First-principles data

## LaFI<sub>2</sub>, free-standing 2D crystal, bilayer, parallel stacking, I over I
rev-vdW-DF2 results
CBM depth below vacuum: 4.01 eV

## Ga<sub>2</sub>TeSe, free-standing 2D crystal
r2SCAN results
remark: doubtful
CBM depth below vacuum: 3.61 eV

## Te<sub>2</sub>Se, free-standing 2D crystal, bilayer, 180° twist, Te on top of Se
mTASK results
remark: doubtful
CBM depth below vacuum: 4.98 eV

## SiP, free-standing 2D crystal, 2L, θ = 180°, P-over-hollow registry
LDA results
CBM depth below vacuum: 4.79 eV